First-principles data

protolytic elimination of HF from MoF5I + HI to form MoF4I2 in the gas phase by transition-state theory with Eckart tunneling on ωB97M-V//ωB97X-D3(BJ) (remark: this method missed its lab check on rates) -> log10(k_∞/k_coll) at 100 °C -15.7, log10(k_∞/k_coll) at 200 °C -13.2, log10(k_∞/k_coll) at 300 °C -11.6, log10(k_∞/k_coll) at 400 °C -10.4
protolytic elimination of HCl from HfCl2I2 + HI to form HfClI3 in the gas phase by transition-state theory with Eckart tunneling on ωB97M-V//ωB97X-D3(BJ) (remark: this method missed its lab check on rates) -> log10(k_∞/k_coll) at 100 °C -10.4, log10(k_∞/k_coll) at 200 °C -9.0, log10(k_∞/k_coll) at 300 °C -8.1, log10(k_∞/k_coll) at 400 °C -7.4
gas-phase protolysis Ni(Me-amd)2 + N2H4 → Ni(Me-amd)(NH2NH) + HMe-amd, HMe-amd: N,N'-dimethylacetamidine, Me-amd: N,N'-dimethylacetamidinate by transition-state theory with Eckart tunneling on ωB97M-V//ωB97X-D3(BJ) (remark: this method missed its lab check on rates; overstated, as the saddle lies below the reactants) -> log10(k_∞/k_coll) at 100 °C -4.1, log10(k_∞/k_coll) at 200 °C -3.1, log10(k_∞/k_coll) at 300 °C -3.3, log10(k_∞/k_coll) at 400 °C -3.6
protolytic elimination of HF from GaH2F + H2 to form GaH3 in the gas phase by transition-state theory with Eckart tunneling on ωB97M-V//ωB97X-D3(BJ) (remark: this method missed its lab check on rates) -> log10(k_∞/k_coll) at 100 °C -17.3, log10(k_∞/k_coll) at 200 °C -14.4, log10(k_∞/k_coll) at 300 °C -12.5, log10(k_∞/k_coll) at 400 °C -11.1